First-principles data

1. the gas-phase ligand exchange Ti(CH3)3Br + Al(CH3)3 → Ti(CH3)4 + Al(CH3)2Br: ωB97X-D3(BJ) d(Ti-Br) for the reacting bond of reactant 1 2.36 Å, Ti-Br Mayer BO (reacting bond, reactant 1) 1.03, Ti Hirshfeld charge (first reactant) 0.50 e, reacting Al-C bond distance in reactant 2 1.96 Å, Mayer bond index for the Al-C bond that reacts in the second reactant 1.05, Hirshfeld atomic charge q(Al) in the second reactant 0.59 e